BaGe2 (P4332): calculated and measured properties

Lattice constant a: calculated: HSE 6.937 Å | lab: 6.88 Å (cubic SrSi2 type)